| Compound | Space group | Method | Remark | Formation energy [eV/atom] |
|---|---|---|---|---|
| MgPb3S4 | P4/mmm, No. 123 | GGA-PBEsol | - | -0.73 |
| Cu4La3Sn4 | I-43m, No. 217 | HSE | doubtful: it includes the strain energy of another functional's geometry | -0.46 |